Formula, Space group, Case, Theory, net spin moment [μB/atom]
(100) monoclinic MnBiSe3 surface, P2_1/m, 12.0 Å film, PBEsol, 0.7
(001) monoclinic CoMg4 surface, C2/c, 11.7 Å film, LDA+SOC, 0.1